DFT results

| compound | symmetry | case | functional | remark | result |
|---|---|---|---|---|---|
| reaction Ir(MeCp)(chd)* + O* → Ir(cyclo[CH2CHCHCHCHCH])(MeCp)* + OH* on Ir(211) precovered with 7.7 O per nm² | - | 1.82 nm² cell, chd: 1,3-cyclohexadiene | RPBE//rev-vdW-DF2 | an adsorbate's ring lies on the surface, and has nearly left its metal; an adsorbed state may be short-lived; the barrier may be far too high, as the path may not begin at the reactant's lowest pose | E_act vs. separately adsorbed reactants 2.31 eV |
| hydroxylated α-cristobalite SiO2(101) (4.9 OH/nm², single silanols) | - | etch step (*NH)SiF3 + HF(g) + H2O(g) → *NH2 + H2O(g) + SiF4(g) (HF breaking the last Si-N back bond, with H2O as the proton's relay), 1.63 nm² cell | r²SCAN+rVV10 | not checked against measurements; the reference surface relaxed to a lower form | ΔE_rxn with reactants and products at infinite separation -0.54 eV; energy change on forming the adsorbed products from the separated reactants -1.37 eV |
| zinc monoselenide | - | complex formed by a chlorine-for-selenium substitution and a nitrogen-for-selenium substitution, charge 0, Cs symmetry | r2SCAN meta-GGA | - | average N–Zn bond length (4 bonds of the defect N, 64-site supercell, single k-point) 1.962 Å; net spin magnetic moment 0 Bohr magnetons |
| monoclinic zirconium(IV) oxide | - | osmium-for-zirconium substitution, charge 0, spin 1, about C1 symmetry, nucleus: Zr with 7 O at 2.05 to 2.26 Å, 3.19 Å from the atom with the most spin | HSE06 hybrid DFT | - | site spin magnetisation (Voronoi-cell integration) 0.002 electrons; site-projected net spin of s character (PAW sphere) 0.003 electrons; p-projected spin magnetization within the atom's PAW sphere 0.001 electrons |
| (NH2 + H)/AlN(10-10) at a coverage of one NH2 on each surface Al and one H on each surface N | - | reaction N-AlMeCl* + N → N-AlCl(CH2)* + NH (hydrogen abstraction by a radical; following N-H* + AlMe2Cl → N-AlMeCl* + CH4; the grafted Al is bonded to one N and one NH2 of the surface), 0.93 nm² cell | HSE06-D3(BJ)//r²SCAN+rVV10 | - | computed electronic gap of the thin slab model with its surface states prior to the reaction step 4.94 eV; ε_HOMO of the starting slab relative to the vacuum level -6.44 eV; energy of the slab's lowest unoccupied state relative to the vacuum level before reaction -1.50 eV; computed E_LUMO − E_HOMO of the thin slab after the step (surface states counted, any volatile product removed) 3.68 eV; highest occupied level of the slab relative to the vacuum level after the reaction and removal of any gaseous product -6.13 eV; lowest unoccupied eigenvalue of the final-state slab (E_vac = 0, any gas-phase product removed) -2.45 eV |
| structurally rearranged model of a-Si3N4 with F and NH species | - | one impact of a neutral 35 eV Ar atom, incident along the normal, on a line that passes 1.77 Å from H 0.7 Å above the top and 1.30 Å from N at the top, slab at 0 K | r2SCAN meta-GGA | not checked against measurements; a longer run might end differently; one trajectory, not a mean; a learned potential made the glass | lasting change in total energy on going from the undisturbed target and free incident particle to the relaxed target plus any departed particles at rest 0.68 eV |
| amorphous GeSe2 | - | reaction Se-Se + H2 → Se-H + H-Se of one molecule with one Se-Se bond, at one 2.34 Å bond picked as typical, with the attacked Se bonded to 1 Se and 1 Ge, and the leaving Se to 1 Se and 1 Ge at an angle of 102° to the bond, in the product | r²SCAN+rVV10 | a learned potential made the glass | net atomic charge on the attacked Se (Bader) -0.18 e; net atomic charge of the leaving Se from Bader analysis -0.19 e; QTAIM charge of the molecule's attacking H atom -0.04 e; Bader charge of the transferred hydrogen -0.04 e |
| HfZrO4 | Pc | Ga on Hf's site next to interstitial H, polar orthorhombic phase, Hf and Zr in alternate (001) planes, charge +1, spin 1/2, about C1 symmetry, nucleus: Zr with 7 O at 2.04 to 2.28 Å, 2.14 Å from the atom with the most spin | r²SCAN on HSE06 geometries | a lower, rearranged state exists; the sign means little, as η is near 1 | C_Q(⁹¹Zr) 13.8 MHz |
| Mg3CdTe4 | P-43m | Re on Mg's site, an ordered alloy | HSE06 hybrid DFT | - | max. stable charge state q 2 e; q_min (lowest stable charge state) 0.00 e |
| W | Im-3m | Re on W's site at the 1/2⟨111⟩ screw dislocation, Burgers vector 1/2⟨111⟩, line along ⟨111⟩, one defect per 8.2 Å of line | DFT (PBEsol) | - | d_NN(Re) in the bulk 2.73 Å; net charge on the rhenium atom from Löwdin population analysis, in the bulk 0.23 e |
| inward diffusion of N at the Ru(10-10) surface | - | the most weakly bound atom of an adsorbed layer of 4.3 N atoms/nm² (3 per cell), with the others left on the surface, from its most stable site on the surface to that up to 2.15 Å deep | RPBE on rescaled rev-vdW-DF2 geometries | not checked against measurements | ZPE-uncorrected overall barrier 1.64 eV |
| gallium mononitride | - | complex formed by an indium-for-gallium substitution and a nitrogen interstitial, net spin 2 μB at charge +1 and 1 μB at charge 0, in a metastable form at charge 0 | HISS | the pair isn't bound at some charges; such barriers missed their lab check, and real ones can be far lower | E_b,p (classical, CC diagram, q = 0 before capture) 0.46 eV; nonradiative hole capture barrier in the Marcus approximation, charge state 0 before capture 0.48 eV |
| fcc Cu bicrystal with Σ9 (221)[1-10] symmetric tilt grain boundaries | - | pulled along its normal at 0 K with the lateral lattice held, 40-site bicrystal 2.5 Å across at its narrowest with boundaries 12 Å apart, 450 eV cutoff, strain counted from the clean bicrystal's length | r2SCAN meta-GGA | a rearranged structure's, as it gave way in part first, so it may depend much on the loading steps | interatomic distance of the Cu-Cu pair the load elongates most, at the ideal strength point 3.62 Å; radius of the largest void at peak stress, measured to the nearest nucleus 2.1 Å; largest in-plane relative displacement of adjacent atoms at the maximum stress 0.5 Å |
| transition state of the gas-phase protolysis Al(N(CH3)2)3 + CH3SH → Al(N(CH3)2)2(CH3S) + HN(CH3)2 | - | singlet path | ωB97X-D3(BJ) | - | Al-N distance (breaking bond) 1.88 Å; MBO(Al–N) for the breaking bond 0.83; H-S distance (breaking bond) 1.49 Å; MBO(H–S) for the breaking bond 0.68; forming Al–S bond length 2.47 Å; Mayer bond order of the incipient Al···S bond 0.60 |
| tetragonal GeSi3 | P-4m2, No. 115 | cerium-for-silicon substitution, an ordered alloy, on the 2g site with 2 Si + 2 Ge neighbours at a mean 2.38 Å | r2SCAN meta-GGA | may be far off, from a poor partition | Bader charge of the Ce atom in charge state +1 1.39 e; Bader charge of the Ce atom in charge state -1 1.45 e |
| amorphous InGaZnO_x (In/Ga/Zn molar ratio 1/1/2) | - | O atom (bonded to 1 In, 1 Ga and 2 Zn; 3.30 Å from the defect) at an O vacancy holding one H (charge +1; as H on metal; the missing O was bonded to 1 Ga and 3 Zn; nearest metals Zn at 1.8 Å, Zn at 1.8 Å, Zn at 2.2 Å, Ga at 2.7 Å and Zn at 3.3 Å) | r2SCAN meta-GGA | such values missed their lab check; a learned potential made the glass | ¹⁷O QCC (C_Q) 2.87 MHz; asymmetry η_Q of the quadrupole coupling tensor 0.36 |
| cubic diamond (carbon) | - | substitutional sodium dopant, charge -1, spin 1, about C2v symmetry, nucleus: C with 4 C at 1.52 to 1.55 Å, 2.25 Å from the atom with the most spin, mean of 4 alike | HSE06 hybrid DFT | - | isotropic HFCC for ¹³C 20.6 MHz; ¹³C anisotropic hyperfine parameter b (A∥ = a + 2b) 2.37 MHz; site spin magnetisation (Voronoi-cell integration) 0.038 electrons; site-projected net spin of s character (PAW sphere) 0.006 electrons; p-projected spin magnetization within the atom's PAW sphere 0.021 electrons |
| gas-phase ligand exchange YCp3 + AlH3 → YHCp2 + AlH2Cp | - | - | ωB97X-D3(BJ) | - | Δ_rS(298 K, 1 bar) 79.0 J/(mol K); zero-point energy difference (products minus reactants) -3.3 kJ mol⁻¹ |
| hexagonal lanthanum sesquioxide | - | complex formed by a nitrogen-for-oxygen substitution and a vacancy on the lanthanum sublattice, charge +1, at a 4-fold site of O, C1 symmetry, local vibrational mode: the 3rd highest of 3 | RPBE at r²SCAN's lattice | its lab check passed, but had no case like this | harm. freq. 649 cm⁻¹ |
| In2O3 (amorphous) | - | In atom (bonded to 5 O; 3.53 Å from the defect) at an O vacancy holding two H (charge 0; as two H on metals; the missing O was bonded to 4 In; nearest metals In at 2.0 Å, In at 2.2 Å, In at 2.3 Å, In at 2.4 Å and In at 3.3 Å) | r2SCAN meta-GGA | not checked against measurements; a learned potential made the glass; with the core hole its sign may differ | ΔE_B(In 1s, initial state) with respect to the pristine-film In average -0.03 eV; initial-state In 1s core-level shift (CLS) from the same atom's binding energy in the pristine structure 0.03 eV |
| Zn on Al's site near the interface of amorphous Al2O3 on amorphous InGa3Zn2O8 | - | 1.5 Å into the amorphous Al2O3 from interface 1, at a site bonded to 4 O | r2SCAN meta-GGA | one site in one model; shallow levels aren't counted | q for E_VBM ≤ E_F ≤ E_CBM in a-InGa3Zn2O8 -1 e |
| clean (110) surface of molybdenum | - | band of the antisymmetric Co-C stretch of CH bonded to two C and Co (one mode per cell) at the reacting site after the step CoCp(CO)2 → Co(C5H5)(CO)* + CO*, 1.1 nm² cell | r²SCAN+rVV10 | not checked against measurements; the product may have lower forms | IR band intensity per simulation cell (electric field along the surface normal) 0.0 km/mol |
| the gas-phase oxidative addition Rh(hfac)(CO) + CH4 → RhH(hfac)(CH3)(CO) | - | hfac: hexafluoroacetylacetonate | transition-state theory with Eckart tunneling on ωB97M-V//ωB97X-D3(BJ) | this method missed its lab check on rates; overstated, as the saddle lies below the reactants; may be far slower at low pressure | log10 rate constant (cm3 molecule-1 s-1, 100 °C, high-P limit) -10.4; log10 rate constant (cm3 molecule-1 s-1, 200 °C, high-P limit) -10.9; log10 rate constant (cm3 molecule-1 s-1, 300 °C, high-P limit) -11.2; log10 rate constant (cm3 molecule-1 s-1, 400 °C, high-P limit) -11.4 |
| the reaction CO2* → CO* + O* on Ru/Si-terminated CsCl-type RuSi(110) precovered with 6.2 CO per nm² | - | 0.97 nm² cell | harmonic transition-state theory on RPBE//rev-vdW-DF2 | any barrier to entering the layer is left out | log10 of the reactive uptake coefficient at 300 °C, excluding site blocking by the layer -12.5 |